Fe7O4(PO4)4 (space group P-1) was studied in r²SCAN+U, where its other spins edge below the valence band top equals 0.56 eV and its other spins edge above the conduction band bottom equals 0.42 eV.
Within r²SCAN+rVV10, UCa2K3S6 (space group #12) is found to have an other spins edge below the valence band top of 0.72 eV and an other spins edge above the conduction band bottom of 0.39 eV.
CsTcH2F8 (space group P-1) was studied in r²SCAN, where its other spins edge below the valence band top equals 2.45 eV and its other spins edge above the conduction band bottom equals 0.88 eV.
Within r²SCAN+U+rVV10, V2Tl3Cl9 (space group #8) is found to have an other spins edge below the valence band top of 0.11 eV and an other spins edge above the conduction band bottom of 0.03 eV.
Within r²SCAN+U, PuNpO5 (space group #15) is found to have an other spins edge below the valence band top of 1.13 eV and an other spins edge above the conduction band bottom of 1.16 eV.